First-principles data

Task: estimate the GGA-PBE result for an ultrathin sheet of germanium selenide (strained +1% along both in-plane axes).
Answer: lowest Γ-point phonon frequency excluding acoustic modes (imaginary reported as negative) 74.12 1/cm

Q: What does r2SCAN+rVV10 give for an ultrathin sheet of ordered W0.5Mo0.5S2?
A: The lowest Γ-point phonon frequency excluding acoustic modes (imaginary reported as negative) is 147.1 1/cm.

Task: estimate the PET-OMat-S+D3(BJ) (machine-learned potential) result for orthorhombic MoSi6W2 [C222, orthorhombic] (at 10 GPa).
Answer: lowest Γ-point phonon frequency excluding acoustic modes (imaginary reported as negative) 155.7 1/cm

Task: estimate the GFN1-xTB (tight binding) result for fluorite-type cobalt disilicide [Fm-3m, cubic] (uniaxial ε_[111] = +2%, ε⊥ = 0).
Answer: lowest Γ-point phonon frequency excluding acoustic modes (imaginary reported as negative) 283.8 1/cm

Q: What does MACE-MPA-0 (machine-learned potential) give for orthorhombic CaHf2O6Sr [Pmm2, orthorhombic]?
A: The lowest Γ-point phonon frequency excluding acoustic modes (imaginary reported as negative) is 65.68 1/cm.

Q: What does PBE+D3(BJ) give for Ga2TeS [P-6m2] (+0.75% biaxial strain in the (0001) plane)?
A: The lowest Γ-point phonon frequency excluding acoustic modes (imaginary reported as negative) is 23.21 1/cm.

Q: What does GGA-PBEsol give for CdHgSTe [P3m1] (+0.8% biaxial strain in the (0001) plane)?
A: The lowest Γ-point phonon frequency excluding acoustic modes (imaginary reported as negative) is 23.07 1/cm.

Task: estimate the PET-MAD-S 1.6 (machine-learned potential) result for rhombohedral AsGaInP [R3m, rhombohedral] (under biaxial strain of -1.5% in the (0001) plane).
Answer: lowest Γ-point phonon frequency excluding acoustic modes (imaginary reported as negative) 58.65 1/cm